Computed values

[PET-OMat-S (machine-learned potential)] Ti2Co3Ni4Al5 (P4mm): Hill-averaged shear modulus GH = 62.42 GPa, polycrystalline Young's modulus (Hill) = 165.9 GPa, elastic stiffness coefficient c11 = 199.3 GPa, elastic stiffness coefficient c12 = 133.4 GPa, elastic stiffness coefficient c13 = 146.4 GPa, elastic stiffness coefficient c33 = 211.0 GPa
[HSE06] Si (elemental silicon) (C2/m): closest contact distance among atoms other than hydrogen = 2.336 Å
[r2SCAN] cinnabar-type mercury(II) selenide (P3_221), tin at the mercury position, 1 out of 12 (remark: doubtful: it includes the strain energy of another functional's geometry): energy of substitution = 0.1 eV
[r2SCAN] Cr4SnS8 (F-43m): formation energy per atom = -0.9 eV/atom
[PBEsol+DMFT] Ti2Ge (I4/mcm): maximum dynamically screened moment of a d shell in the paramagnetic state = 0.105 μB, largest instantaneous d-electron local moment = 1.649 μB
[r2SCAN+SOC] Zr2Rh2Au(100) (P4/mbm), 7.3 Å thick film (remark: doubtful: the cells may differ in a second way, such as a distortion that only some of them made, so their differences needn't come from the stated change): density of states within about 0.2 eV of the Fermi energy = 0.684 states/eV per atom
[PET-MAD-S 1.6 (machine-learned potential)] Sr2TeBr2(11-20) (P-3m1), 7.1 Å thick film: surface energy γ = 0.5 J/m2
[PBEsol] Mg4Zr5(100) (I4/mmm), 18.8 Å thick film: density of states within about 0.2 eV of the Fermi energy = 1.149 states/eV per atom